Calculated properties

- Fe5AlS8 [F-43m]: r²SCAN, from the Fermi surface mean plasma frequency 1.30 eV
- Ca2Fe2N3 [No. 12]: r2SCAN ratio of the lattice thermal conductivity to the linear expansion at 300 K in r2SCAN 0.77 MW/m